Calculated properties

Within rev-vdW-DF2, the band of the antisymmetric N-C stretch of CH2 bonded to C and N (mixed with the skeletal bend at CH2 bonded to two C; 2 modes per cell) at the reacting site after the step O-H* + SiMe3(NC4H8) → O-SiMe2(NC4H8)* + CH4 on amorphous SiO2 with 4.1 OH per nm² (1.5 nm² cell) (remark: such values missed their lab check in r2SCAN+rVV10; one small patch, and a learned potential made the glass; the product may have lower forms) is found to have an intensity-weighted average harmonic wavenumber of 1032 1/cm.

Within detailed balance with unit sticking on RPBE//rev-vdW-DF2, Al(N(CH3)2)2Cl adsorbed on Al/Cu-terminated η2-CuAl(001) (axes b < c < a) (remark: the same calculation in rev-vdW-DF2 missed its lab check on binding energies) is found to have a log10(k_des/s⁻¹) at 200 °C of 4.0, a log10(k_des/s⁻¹) at 300 °C of 6.8 and a log10(k_des/s⁻¹) at 400 °C of 8.7.

Ga vacancy point defect near the junction of GaN(0001) and Al₀.₂₅Ga₀.₇₅N lattice-coherent with it in the plane (distance 4.2 Å into the Al₀.₂₅Ga₀.₇₅N from interface 1, Ga-face GaN(0001) against Al₀.₂₅Ga₀.₇₅N, site coordinated by 4 N) was studied in r2SCAN (remark: one site in one model; the same calculation in HSE06 missed its lab check), where its U_eff = E(q+1) + E(q−1) − 2E(q) at q = -1 equals 0.37 eV and its U_eff = E(q+1) + E(q−1) − 2E(q) at q = -2 equals 0.38 eV.

Diffusion of interstitial Ru in Ta₄N₅ in I4/m, No. 87 was studied in PBEsol on r2SCAN geometries (remark: not checked against measurements; a lower path may be missing), where its migration barrier in all three dimensions equals 4.26 eV and its highest saddle-point energy along the Ru diffusion path relative to bulk Ru equals 7.67 eV.

An S atom (in SH; bonded to H, and to Si of the surface) of reacted atomic S (turned into SH (with H from the slab, on Si)) on Si(111) slab with every first-layer Si singly terminated by H (adsorbate coverage of 0.87 per nm²) was studied in PBEsol ΔSCF on r2SCAN+rVV10 geometries (remark: its lab check passed, but had no case like this; other products may be lower), where its binding energy Eb of the sulfur 2p3/2 level with respect to the vacuum level of the surface without adsorbates (calibrated to one measured line) equals 167.22 eV.

Ni3Al in Pm-3m (L12 structure, in shear on (111) along [-1-12], other stresses relaxed) was studied in PBEsol (remark: past the first instability in PBEsol), where its lowest vibrational frequency of a small supercell strained 17.5% in shear (rigid translations removed, imaginary shown as negative) equals -1.61 THz, its lowest vibrational frequency of a small supercell strained 21% in shear (rigid translations removed, imaginary shown as negative) equals -2.49 THz and its lowest vibrational frequency of a small supercell strained 24.5% in shear (rigid translations removed, imaginary shown as negative) equals -3.04 THz.

A neutral Bi atom on Si's site in clean Si(001)-2×1, strained by −3.0% in its plane (2.22 nm² cell) was studied in r2SCAN+rVV10 (remark: this method missed its lab check; may include the trapping of the dopant's carrier), where its E(top layer) − E(layer 9) equals -2.51 eV, its energy change on moving the atom from the ninth to the second layer equals -0.78 eV, its E(layer 3, between dimer rows) − E(layer 9) equals -0.47 eV, its E_seg(9→3), site below a dimer row, negative = favourable equals -0.36 eV, its ΔE_seg (L9 → L4, trough site between dimer rows), <0 favourable equals -0.42 eV and its segregation energy from layer 9 to layer 4 (beneath a dimer row), negative if favorable equals -0.25 eV.

Within PBEsol on HSE06 geometries, a complex of an O-for-As substitution and a Si-for-Ga substitution in zinc-blende GaAs in F4̄3m, No. 216 (charge +1, spin 1/2, about C1 symmetry, nucleus: Ga with 3 As at 2.40 to 2.42 Å, 4.14 Å from the atom with the most spin) (remark: this charge is never the stable one; the isotropic part lacks core polarization) is found to have an isotropic hf interaction constant a of ⁶⁹Ga of 55.8 MHz and a ⁶⁹Ga anisotropic hyperfine parameter b (A∥ = a + 2b) of 20.2 MHz.